Simulation summary

Q: What does r²SCAN on HSE06 geometries give for a Ti_Al-Y_Al pair in wurtzite aluminium nitride in No. 186 (charge -1, spin 1, about Cs symmetry, nucleus: Al with 4 N at 1.89 to 1.92 Å, 2.85 Å from the atom with the most spin) (remark: the isotropic part lacks core polarization)?
A: The a_iso(²⁷Al) is 3.21 MHz and the ²⁷Al anisotropic hyperfine constant b (A∥ = a + 2b) is 0.53 MHz.